| Formula | Space group | Case | Method | Remark | Result |
|---|---|---|---|---|---|
| α-cristobalite SiO2(101) with 4.9 single silanols per nm² | - | gain peak (mostly the O-H stretch of weakly hydrogen-bonded OH bonded to Si; the higher in wavenumber of 2 such) in the infrared difference spectrum (after less before, reacting groups only, field normal to the surface, 20 cm-1 line width) of the step O-H* + HfCl4 → O-HfCl3* + HCl, 1.6 nm² cell | r2SCAN+rVV10 | not checked against measurements; the product may have lower forms | gain in integrated IR intensity per cell, taken as that of one line of matching height 70 km/mol |
| bilayer of α-In2Se3-type Ga2S3 (fourfold side down) in AbBcA AbBcA stacking | - | sites lettered from the bottom, anions in capitals | HSE06-D3(BJ) on r2SCAN+rVV10 geometries | not checked against measurements | potential step ΔV (upper minus lower vacuum) -3317.7 mV |
| diamond cubic Si | Fd-3m | Al on Si's site next to N on Si's site, charge -1, spin 1/2, about Cs symmetry, nucleus: N with 2 Si at 1.79 Å and 1 Al at 1.95 Å, part of the defect, 3.03 Å from the atom with the most spin | r2SCAN on HSE06 geometries | - | ¹⁴N nuclear quadrupole coupling constant -1.94 MHz; spin density integrated over the atom's Voronoi cell 0.082 electrons |
| bare amorphous InGaZnO4 substrate | - | surface Ga atom (bonded to 4 O, and to C of the adsorbate; 1.6 Å below the adsorbate-free surface's top heavy atom) beside intact adsorbed (3-dimethylaminopropyl)dimethylindium, coverage 0.86 per nm² | r2SCAN+rVV10 | one small patch, and a learned potential made the glass; partly dissociated, with a bond stretched by over 18%; at best metastable, as a reacted form is lower | shortest Ga–O bond 1.90 angstrom; distance from Ga to its farthest bonded O neighbor 2.12 angstrom; Ga–C bond length to the adsorbate 2.00 angstrom |
| hexagonal GaN (P63mc) with Be substituting for 6.25% of the Ga atoms (2.7×10²¹ cm⁻³) | - | periodic array of neutral dopants, at the undoped r2SCAN lattice, no spin-orbit coupling | LAK on r2SCAN geometries | the same calculation in HSE06 missed its lab check; the Fermi level is uncertain | optical band gap widening 0.469 eV |
| gas-phase electron-impact dissociative ionization RuCl3Br + e⁻ → Br⁺ + RuCl3 + 2e⁻ | - | - | CCSD(T)//ωB97X-D3(BJ) | not checked against measurements; some of this molecule's thresholds have a large triples correction; a ground state's spin is unsure | thermochemical threshold at 0 K 13.61 eV |
| tantalum-doped 2H-WS2 (P63/mmc) at a doping level of 5.7×10²⁰ atoms/cm³ (3.12% W-site substitution) | - | bulk layered crystal, periodic array of neutral dopants, at the undoped r2SCAN+rVV10 lattice, no spin-orbit coupling | HSE06 on r2SCAN+rVV10 geometries | this method missed its lab check | optical effective mass of the valence-band holes 0.702 m_0; unscreened Drude plasma energy 1.06 eV |
| gas-phase electron-impact dissociative ionization e + GeHFCl2 → GeFCl2⁺ + H + 2e | - | - | B2GP-PLYP-D3(BJ)//ωB97X-D3(BJ) | not checked against measurements | thermochemical threshold at 0 K 12.21 eV |
| disordered RuO2 layer on Ru(0001), with 3.8 OH per nm² (a model of ruthenium's native oxide) | - | HfCl4 adsorbed, 1.57 nm² cell, gas at 10 Pa | transition-state theory on optB88-vdW//r2SCAN+rVV10 | not checked against measurements; includes a change of the surface's moments; its electronic state is in doubt; one patch of a glass that a learned potential made | base-10 logarithm of the equilibrium fractional coverage of the intact adsorbate at 250 °C, without reactions 0.0 |
| formerly bare AlN(10-10) after exchanging 2.2 N per nm² for F at 3 F per N | - | reaction N(surface) + 3/2 F2(g) → 3 F(surface) + 1/2 N2(g), 0.93 nm² cell | r2SCAN+rVV10 | not checked against measurements | average reaction energy from zero to this coverage -14.09 eV |
| gaseous TiCl3(CO) | - | name: carbonyltrichlorotitanium | ωB97M-V//ωB97X-D3(BJ) | not checked against measurements | adiabatic electron affinity Eea 2.71 eV |
| bare Ru(0001) | - | N atom (in CH3N; bonded to C, and to 3 Ru of the surface) of the adsorbed product of the step NMe2* → NMe* + CH3* (earlier: NMe2 is adsorbed alone), coverage 0.99 per nm² | PBEsol ΔSCF on r2SCAN+rVV10 geometries | its lab check passed, but had no case like this; the product may have lower forms | nitrogen 1s electron binding energy below the Fermi level after calibration against a single experimental peak 398.08 eV |